Simulation summary

| Formula | Case | Method | Remark | Isotropic ¹H hyperfine coupling [MHz] | Principal ¹H hyperfine value (smallest in size) [MHz] | Principal ¹H hyperfine value (middle in size) [MHz] | Principal ¹H hyperfine value (largest in size) [MHz] |
|---|---|---|---|---|---|---|---|
| amorphous InGaZnO4 of low density (5.53 g/cm³) | H atom (neighbours In at 1.97 Å (which has 4 O), In at 1.98 Å (5 O), In at 2.40 Å (4 O); nearest O at 2.43 and 2.50 Å) at an O vacancy holding one H (charge 0; as H on metal; the missing O was bonded to 3 In and 1 Zn; nearest metals In at 1.8 Å, Zn at 2.2 Å, In at 2.5 Å, In at 2.7 Å and In at 2.8 Å) | LAK on r2SCAN geometries | not checked against measurements; a learned potential made the glass; it may ionize in a larger cell; this form is never the stable one in HSE06 | 60.9 | 57.4 | 57.9 | 67.2 |